Crystal & System & Theory & Remark & Log10 of the rate of crossing the barrier in s⁻¹ (from the gas at 1 Torr, per free site, 100 °C) & Log10 of the rate of crossing the barrier in s⁻¹ (from the gas at 1 Torr, per free site, 200 °C) & Log10 of the rate of crossing the barrier in s⁻¹ (from the gas at 1 Torr, per free site, 300 °C) & Log10 of the rate of crossing the barrier in s⁻¹ (from the gas at 1 Torr, per free site, 400 °C) & Log10 of the rate constant of crossing the barrier in s⁻¹ (from the adsorbed state, 100 °C) & Log10 of the rate constant of crossing the barrier in s⁻¹ (from the adsorbed state, 200 °C) \\
\hline
α-cristobalite SiO2(101) with 4.9 single silanols per nm² & reaction O-WF5* + MeOH → O-WF4(OMe)* + HF (co-reactant's ligand exchange; following O-H* + WF6 → O-WF5* + HF; the grafted W is bonded to one O of the surface), 1.63 nm² cell & transition-state theory on RPBE//r2SCAN+rVV10 & r2SCAN+rVV10 missed its lab check on barriers & -15.0 & -12.0 & -10.0 & -8.6 & -9.0 & -5.0 \\